HSE06 on r2SCAN geometries gives an O atom (bonded to 3 Ga; 3.04 Å from the defect) at interstitial H (charge -1; as H on metal; nearest metals Ga at 1.6 Å, Ga at 2.6 Å, Ga at 2.7 Å, Ga at 2.8 Å and Zn at 2.9 Å) in amorphous gallium-zinc oxide (5:1 Ga:Zn) (remark: such values missed their lab check; a learned potential made the glass; usually not the lowest form at this charge) a ¹⁷O quadrupolar coupling constant C_Q of 6.30 MHz.

r2SCAN gives an O atom (bonded to 3 Ga; 3.26 Å from the defect) at an O vacancy (charge +2; the missing O was bonded to 1 In and 2 Ga; nearest metals In at 2.3 Å, Ga at 2.5 Å, Ga at 2.9 Å, Ga at 3.1 Å and Ga at 3.3 Å) in amorphous indium-gallium oxide (1:5 In:Ga) (remark: such values missed their lab check; a learned potential made the glass; includes a lasting rearrangement of the glass) a ¹⁷O quadrupolar coupling constant C_Q of 6.70 MHz and a quadrupolar asymmetry parameter ηQ of 0.63.

HSE06 on r2SCAN geometries predicts that an O atom (bonded to 3 In and 1 Zn; 3.72 Å from the defect) at interstitial H (charge -1; as a hydroxyl; nearest metals In at 2.4 Å, In at 2.5 Å, Zn at 2.6 Å, In at 2.7 Å and In at 2.8 Å) in amorphous In-Zn oxide (In:Zn = 2:1) (remark: such values missed their lab check; a learned potential made the glass; it may ionize in a larger cell; metals trap two of the electrons, and in HSE06 such forms are almost never as stable as charge +1; includes a lasting rearrangement of the glass) has a ¹⁷O quadrupolar coupling constant C_Q of 2.84 MHz.

LAK on r2SCAN geometries predicts that an O atom (bonded to 1 Ga and 2 Zn; 3.66 Å from the defect) at an O vacancy holding one H (charge +1; as H on metal; the missing O was bonded to 1 Ga and 3 Zn; nearest metals Zn at 1.7 Å, Zn at 2.0 Å, Ga at 2.1 Å, Zn at 2.9 Å and Ga at 3.4 Å) in amorphous gallium-zinc oxide (1:1 Ga:Zn) (remark: such values missed their lab check; a learned potential made the glass) has a ¹⁷O quadrupolar coupling constant C_Q of 4.95 MHz.